compound & symmetry & system & theory & remark & result \\
\hline
a-SiO2 with OH:Si = 1:6 (Si36O75H6 cell) & - & reaction Si-OH + CH3OH → Si-OCH3 + H2O of one molecule with one Si-OH bond, at one 1.61 Å bond picked as typical, with the attacked Si bonded to 4 O, and the leaving O to 1 H and 1 Si at an angle of 123° to the bond & transition-state theory on r2SCAN+rVV10 & not checked against measurements; the glass is a bond-switching model; other bonds change too; may be several orders of magnitude too high; includes the molecule's move from another atom, where it may react more easily; no tunnelling or back reaction & log10 of the rate constant in s⁻¹ (once the molecule is beside the bond, 25 °C) -14.6 \\
As located at the Σ7 (321)[-111] symmetrical tilt grain boundary in body-centred cubic Mo & - & one solute atom per 0.93 nm² & DFT-PBEsol & the same calculation in r2SCAN missed its lab check & segregation energy from a substitutional site in bulk Mo (negative if bound) (most stable site) -1.14 eV \\
formation of Zn(C2H5)* and C2H5* from Zn(C2H5)2* on the (111) facet of Rh already carrying 5.0 C2H5* per nm² & - & 1.01 nm² cell & optB88-vdW//rev-vdW-DF2 & the same calculation in rev-vdW-DF2 missed its lab check on clean surfaces' barriers; the saddle has no imaginary mode on a rigid slab; getting through the layer probably has a higher barrier; the saddle is mainly another motion than the bond's breaking & energy of the transition state relative to the gas-phase reactant -0.41 eV \\
Hf adatom on freestanding monolayer 1T-HfS2 & - & - & r2SCAN+rVV10 with spin–orbit coupling & such values missed their lab check & transition level above valence band (0/-1) 1.46 eV; transition level below conduction band (0/-1) 0.10 eV; transition level relative to the vacuum level (0/-1) -5.18 eV; transition level above valence band (-1/-2) 1.85 eV; transition level below conduction band (-1/-2) -0.29 eV; transition level relative to the vacuum level (-1/-2) -4.79 eV \\
amorphous In-Ga-Zn oxide (In:Ga:Zn = 5:1:6) & - & O atom (bonded to 1 In and 3 Zn; 3.11 Å from the defect) at interstitial H (charge -1; as a hydroxyl; nearest metals Zn at 2.2 Å, Zn at 2.4 Å, In at 2.5 Å, Zn at 2.7 Å and In at 2.7 Å) & DFT-r2SCAN & not checked against measurements; a learned potential made the glass; it may ionize in a larger cell; metals trap two of the electrons, and in HSE06 such forms are almost never as stable as charge +1; without the cell's charged background, about 0.2 eV higher per unit of positive charge; with the core hole its sign may differ & initial-state O 1s binding-energy shift (relative to its element's mean in the defect-free film) -0.17 eV; initial-state O 1s binding-energy shift (relative to the same atom without the defect) 0.09 eV \\
amorphous indium gallium zinc oxide with an atomic ratio of In:Ga:Zn = 1:4:1 & - & O atom (bonded to 1 In, 1 Ga and 1 Zn at 1.84 to 2.00 Å), defect-free, quenched sample 6 & r2SCAN with semicore states & such values missed their lab check; a learned potential made the glass & quadrupole coupling C_Q of ¹⁷O 5.36 MHz \\
the reaction Ru(cymene)(tmm)* → Ru(cyclo[C(CH(CH3)2)CHCHC(CH2)CHCH])(tmm)* + H* on Ru(0001) precovered with 7.5 CO per nm² & - & 1.59 nm² cell, cymene: p-cymene, tmm: trimethylenemethane & harmonic transition-state theory on r2SCAN+rVV10//rev-vdW-DF2 & the same calculation in rev-vdW-DF2 missed its lab check on clean surfaces' barriers; any barrier to entering the layer is left out; may be too fast, as any rise to the separated fragments isn't counted & log10 of the reaction probability per collision from the gas (300 °C, if the layer doesn't block it) 0.0 \\
silicon (111) terminated by hydrogen on each top silicon atom, then given 10.4 more hydrogen atoms per nm² & - & recoil ejection of H from the surface, kick along the outward normal to the H atom, which has 1 H-Si bond to the surface and is outermost, 1.15 nm² cell at 0 K & r2SCAN molecular dynamics & this method missed its lab check on differences between elements' cohesive energies; from the kinematics of one elastic head-on hit from behind, so not a sputtering threshold & minimum He ion energy to give the threshold recoil 5.77 eV; minimum Ne ion energy to give the threshold recoil 20.5 eV; minimum Ar ion energy to give the threshold recoil 38.6 eV; minimum Kr ion energy to give the threshold recoil 79.0 eV; minimum Xe ion energy to give the threshold recoil 123 eV; minimum electron energy to give the threshold recoil 1.70 keV \\
HF-induced splitting of ZrF3-OZr(OH)3 (ZrO2 model cluster) at its Zr–O bond with H3O⁺ as co-reactant under aqueous conditions & - & 3 further explicit waters, etchant at 1 mol/L, its parts already together, a path on which the metal first binds the new group & ωB97M-V/SMD//B3LYP-D4 & this method missed its lab check; includes the metal's uptake of water; the metal may hold too few waters; forms with a further bridge, which can be much lower, were left out & Gibbs energy of the first transition state relative to the separated reactants (Zr-F forms and H transfer, 25 °C) -116.0 kJ/mol; Gibbs energy of the intermediate relative to the separated reactants (with the bond whole and a new group other than water on the metal, 25 °C) -180.7 kJ/mol; Gibbs energy of the second transition state relative to the separated reactants (Zr-O breaks, 25 °C) -140.0 kJ/mol \\
a-Ti24W36N40 & - & melt-quenched, atoms at rest & LDA + Kubo-Greenwood on PBEsol geometries & the same calculation in r2SCAN missed its lab check on glasses; its elements have begun to separate, so it may depend on the cell's size; a learned potential made the glass & residual resistivity 222 μΩ cm \\
cubic ordered ZnSe0.25S0.75 & No. 215 & cerium at the zinc position, an ordered alloy & DD-RSH-CAM & not checked against measurements & highest stable charge 1 e; lowest stable charge -1 e \\
the reaction Ni(tmeda)Cl2(g) + 2 Al(C2H5)3(g) → Ni(s) + 2 Al(C2H5)2Cl(g) + tmeda(g) + C2H4(g) + C2H6(g) & - & tmeda: tetramethylethylenediamine & optB88-vdW//rev-vdW-DF2 & this method missed its lab check, putting depositions too far uphill & reaction free energy with each gas at 1 bar (200 °C) -3.13 eV; reaction free energy with each gas at 1 bar (300 °C) -3.43 eV; reaction free energy with each gas at 1 bar (400 °C) -3.73 eV \\
Cu substitution for Ni at the (111) TB in MnP-type NiSi & - & substituting on the most compressed Ni site, one solute atom per 1.14 nm² & DFT-r2SCAN & not checked against measurements & segregation energy from a substitutional site in bulk NiSi (negative if bound) -0.03 eV \\
amorphous In-Zn oxide (In:Zn = 1:1) & - & O atom (bonded to 1 In and 3 Zn at 1.91 to 2.19 Å), defect-free, quenched sample 7 & LAK on r2SCAN geometries & such values missed their lab check; a learned potential made the glass & quadrupole coupling C_Q of ¹⁷O -2.59 MHz \\
shorted metal-ferroelectric-metal structure of Pca2_1 Hf0.5Zr0.5O2(111) with Ru(0001) as top and bottom electrodes & - & 6 cation planes thick, ordered alloy, hcp Ru strained to fit the film, abrupt single-domain model, polarization counted from cubic fluorite, with Mo in place of the metal of the electrode's first plane at its top interface, polarized toward the top interface, planes counted from the interface that the polarization points away from & r2SCAN+rVV10 & not checked against measurements & mean cation Bader charge in cation plane 1 2.56 e; mean cation Bader charge in cation plane 2 2.67 e; mean cation Bader charge in cation plane 3 2.67 e; mean cation Bader charge in cation plane 4 2.67 e; mean cation Bader charge in cation plane 5 2.67 e; mean cation Bader charge in cation plane 6 2.39 e \\
Si-Si bond cleavage by aqueous HF2⁻ at SiH2-SiH2 in the SiH2(SiH2)5 ring cluster model of amorphous silicon & - & 3 further explicit waters, etchant at 1 mol/L, an alternative to the lowest path found, associative path & PBE0-D3(BJ)/SMD//B3LYP-D4 & this method missed its lab check & Gibbs energy barrier at 25 °C (largest rise from the reactants or any minimum reached first) 116.5 kJ/mol \\
excess Ni atom in non-crystalline Ni50Ta50 & - & relaxed from the largest voids, mean over sites & PBEsol on r2SCAN geometries & not checked against measurements; a learned potential made the glass; other atoms move most in some hops & solution energy at the easiest hop's saddle (against bulk Ni) 1.25 eV \\
α-Al2O3 & - & nitrogen–copper complex (N_O–Cu_i), charge +2, spin 1, about C1 symmetry, nucleus: Cu with 5 O at 1.93 to 2.01 Å, 1 N at 1.94 Å and 2 Al at 2.26 to 2.28 Å, part of the defect and with the most spin & DD-PBE0 on HSE06 geometries & - & net spin on the atom (in its Voronoi cell) 0.928 electrons \\
the gas-phase dissociative electron attachment e⁻ + CrO2H(OiPr) → CrO2H⁻ + OiPr & - & - & CCSD(T)//ωB97X-D3(BJ) & not checked against measurements; some of this molecule's thresholds have a large triples correction & thermochemical threshold energy at 0 K 1.31 eV \\
ferroelectric orthorhombic HfO2 & - & silicon–yttrium complex (Si_Hf–Y_Hf), charge -1, C1 symmetry, atom: the defect's Si, with 4 O as neighbours & DFT-r2SCAN & - & single-atom (Einstein) wavenumber (stiffest axis, with all other atoms held) 588 cm-1; single-atom (Einstein) wavenumber (middle axis, with all other atoms held) 566 cm-1; single-atom (Einstein) wavenumber (softest axis, with all other atoms held) 475 cm-1 \\
Ir(111) with 0.25 ML of O in fcc hollows, (2×2) & - & band of the C-H stretch of CH bonded to two C and Ru (the lower in wavenumber of 2 such; one mode per cell) at the reacting site after the step Ru(EtCp)2 → C14H17Ru* + H* (Ru(EtCp)2 dissociates at a C-H bond of an ethyl's CH3), 1.0 nm² cell & r2SCAN+rVV10 & such values missed their lab check in r2SCAN+rVV10; the product may have lower forms & harmonic wavenumber 3145 cm-1; anharmonic wavenumber (Morse estimate) 3005 cm-1; harmonic wavenumber with D in place of H 2329 cm-1 \\
amorphous indium gallium zinc oxide with an atomic ratio of In:Ga:Zn = 1:1:2 & - & O atom (bonded to 1 Ga and 2 Zn at 1.84 to 1.97 Å), defect-free, quenched sample 7 & LAK on r2SCAN geometries & such values missed their lab check; a learned potential made the glass & quadrupole coupling C_Q of ¹⁷O 4.72 MHz \\
(101)-oriented alpha-cristobalite SiO2 with a silanol number of 4.9 OH/nm2 (all single silanols) & - & reaction Zr-O-H* + Sn(NMe2)4 → Zr-O-Sn(NMe2)3* + HNMe2 (next cycle's ligand exchange; following O-H* + ZrCl4 → O-ZrCl3* + HCl and then O-ZrCl3* + H2O → O-ZrCl2(OH)* + HCl and then O-ZrCl2(OH)* + H2O → O-ZrCl(OH)2* + HCl and then O-ZrCl(OH)2* + H2O → O-Zr(OH)3* + HCl; the grafted Zr is bonded to one O and one OH of the surface), 1.63 nm² cell & r2SCAN+rVV10 & - & zero-point correction to the activation barrier (from the adsorbed state) -0.07 eV; zero-point correction to the transition-state energy (relative to the separated reactants) -0.06 eV; zero-point correction to the adsorption energy before reaction 0.01 eV; zero-point correction to the reaction energy (from the separated reactants to the separated products) 0.01 eV \\
InSb:Ge (F-43m, N_Ge = 2.3×10²⁰ cm⁻³, 1.56% of Sb sites) & - & periodic array of neutral dopants, at the undoped r2SCAN+rVV10 lattice, no spin-orbit coupling & DFT-r2SCAN & not checked against measurements & Fermi level below the valence band edge (undoped host with as many holes in rigid bands) 0.128 eV; density of states at the Fermi level (undoped host with as many holes in rigid bands) 2.7e+21 per eV per cm³ \\
4H-SiC & P63mc & B on Si's site next to B on Si's site, 4H polytype, charge 0, C1 symmetry, atom: the defect's B with the longer distance to its nearest C, with 3 C as neighbours & DFT-r2SCAN & - & single-atom (Einstein) wavenumber (stiffest axis, with all other atoms held) 754 cm-1; single-atom (Einstein) wavenumber (middle axis, with all other atoms held) 741 cm-1; single-atom (Einstein) wavenumber (softest axis, with all other atoms held) 574 cm-1 \\
Ga dangling bond (backed by three N) after F addition, near the SiO2/GaN(1-100) interface & - & 0.7 Å into the GaN from interface 2 & DFT-HSE06 & one site in one model; the site was built around H, so may be tight; a lower structure may be missing; not checked against measurements & passivation reaction energy (negative if exothermic) exchanging atoms with F2 molecules (Fermi level at mid-gap of GaN) -3.04 eV; passivation reaction energy (negative if exothermic) from HF, releasing 1/2 H2 (Fermi level at mid-gap of GaN) -0.14 eV \\
amorphous indium gallium zinc oxide with an atomic ratio of In:Ga:Zn = 2:3:1 & - & Ga atom (neighbours O at 1.82, 1.83 and 1.86 Å; H at 1.64 Å; nearest metal Ga at 3.01 Å; 1.64 Å from the defect) at an O vacancy holding two H (charge +2; as one H on metal and a hydroxyl; the missing O was bonded to 1 In and 2 Ga; nearest metals Ga at 1.9 Å, In at 1.9 Å, Ga at 3.1 Å, Ga at 3.2 Å and Ga at 3.6 Å) & DFT-r2SCAN & not checked against measurements; a learned potential made the glass; includes a lasting rearrangement of the glass; without the cell's charged background, about 0.2 eV higher per unit of positive charge; with the core hole its sign may differ & initial-state Ga 1s binding-energy shift (relative to its element's mean in the defect-free film) 0.55 eV; initial-state Ga 1s binding-energy shift (relative to the same atom without the defect) 0.46 eV \\
monoclinic ZrO2 & - & carbon–tantalum complex (C_O–Ta_Zr), charge 0, spin 1/2, on the O site with 4 Zr at a mean 2.21 Å, about C1 symmetry, nucleus: Zr with 6 O at 2.04 to 2.29 Å and 1 C at 2.35 Å, 2.35 Å from the atom with the most spin & DFT-HSE06 & hardly checked against measurements for such a metal; this charge is never the stable one; the isotropic part is numerically unsure by about 3 MHz; the isotropic part lacks core polarization & principal ⁹¹Zr hyperfine value (smallest in size) -44.7 MHz; principal ⁹¹Zr hyperfine value (middle in size) -47.5 MHz; principal ⁹¹Zr hyperfine value (largest in size) -89.7 MHz \\
step Si2H6* + Br* → SiH3SiH2* + HBr* on tetragonal MoSi2(110) terminated by Mo/Si & - & - & rev-vdW-DF2 & this method missed its lab check; an adsorbate has partly split & activation barrier from the separately adsorbed reactants 1.08 eV \\
adsorbate-free AlN(10-10) & - & ordered monolayer of the alcohol C12H26O (R-OH → RO* + H*, R = dodecyl, H* on a surface anion), 3.24 molecules per nm², 1 per cell & rev-vdW-DF2 & this kind of calculation missed its lab check & monolayer thickness (from the uncoated surface's top atom to the molecules', not counting H) 10.5 Å \\
non-crystalline In-Zn oxide of metal composition In:Zn = 1:2 & - & Zn atom (neighbours O at 1.85, 1.87 and 2.02 Å; nearest metal Zn at 2.75 Å; 2.18 Å from the defect) at an O vacancy (charge +2; the missing O was bonded to 3 Zn; nearest metals Zn at 2.1 Å, Zn at 2.2 Å, Zn at 2.8 Å, Zn at 2.8 Å and Zn at 3.2 Å) & LAK on r2SCAN geometries & such values missed their lab check; a learned potential made the glass; the sign means little, as η is near 1 & quadrupole coupling C_Q of ⁶⁷Zn 44.0 MHz; field-gradient asymmetry η 0.85 \\
W substituting for Te in free-standing monolayer 2H-MoTe2 & - & - & DFT-HSE06 & the spin is unsure; such sites, shapes and spins missed their lab check & net spin moment (charge -2) 2 μB \\